Calculated properties

* sapphire (aluminum oxide), C-C pair (C_Al–C_Al), charge +3, spin 1/2, about C1 symmetry, nucleus: Al with 5 O at 1.82 to 1.99 Å, 1.99 Å from the atom with the most spin: HSE06 (remark: the isotropic part lacks core polarization) smallest-magnitude principal component of A(²⁷Al) -11.4 MHz, ²⁷Al principal hyperfine constant Aii (middle in magnitude) -14.2 MHz, largest-magnitude principal component of A(²⁷Al) -14.5 MHz
* wurtzite AlN (P63mc), Se on N's site, charge 0, spin 1/2, about Cs symmetry, nucleus: Al with 3 N at 1.88 to 1.89 Å, 1 Se at 2.36 Å and 2 Al at 2.62 to 2.64 Å, with the most spin: HSE06 (remark: the isotropic part lacks core polarization) smallest-magnitude principal component of A(²⁷Al) 231 MHz, ²⁷Al principal hyperfine constant Aii (middle in magnitude) 231 MHz, largest-magnitude principal component of A(²⁷Al) 322 MHz